First-principles data

We ran rVV10 on PtNiTe$_{4}$ (space group #10) and found that its D(E) averaged from about 0.4 eV below to about 0.4 eV above E$_{F}$ is 0.526 states/eV per atom.
When Ga$_{6}$N$_{2}$P$_{3}$As (space group #156) (under biaxial strain of +3% in the (0001) plane, other dimensions fixed) is calculated with r2SCAN+rVV10+SOC, the D(E) averaged from about 0.4 eV below to about 0.4 eV above E$_{F}$ is 0.049 states/eV per atom, the strain energy E$_{s}$ is 21.95 meV per atom and the average in-plane stress (σ$_{xx}$ + σ$_{yy}$)/2 (tensile > 0) is 6.296 GPa.
We ran HSE06 hybrid DFT on CuNiCrS4 (space group I222) and found that its D(E) averaged from about 0.4 eV below to about 0.4 eV above E$_{F}$ is 0.373 states/eV per atom.
When Sc$_{5}$FePo$_{6}$ (space group #162) is calculated with rev-vdW-DF2 (remark: not the ground state), the D(E) averaged from about 0.4 eV below to about 0.4 eV above E$_{F}$ is 0.876 states/eV per atom, the degree of spin polarisation around E$_{F}$ is -21.90 % and the largest on-site spin moment is 2.637 μ_B.
We ran r2SCAN meta-GGA on Sr3Ca3CoCu2Al3 (space group Cm) and found that its D(E) averaged from about 0.4 eV below to about 0.4 eV above E$_{F}$ is 0.847 states/eV per atom.
We ran DFT-LDA on Y$_{4}$MnFeZn$_{2}$C$_{2}$ (space group #139) and found that its D(E) averaged from about 0.4 eV below to about 0.4 eV above E$_{F}$ is 0.646 states/eV per atom and its largest on-site spin moment is 0.000 μ_B.
When FeTiF$_{6}$ (space group #2) is calculated with DFT (PBEsol) (remark: not the ground state), the D(E) averaged from about 0.4 eV below to about 0.4 eV above E$_{F}$ is 0.494 states/eV per atom and the largest on-site spin moment is 3.638 μ_B.
We ran BEEF-vdW on TaNb$_{2}$V$_{2}$ (space group #8) and found that its D(E) averaged from about 0.4 eV below to about 0.4 eV above E$_{F}$ is 1.539 states/eV per atom and its energy relative to the composition-weighted average of TaNb$_{4}$ and TaV$_{4}$ in their I4/m forms is 41.17 meV per atom.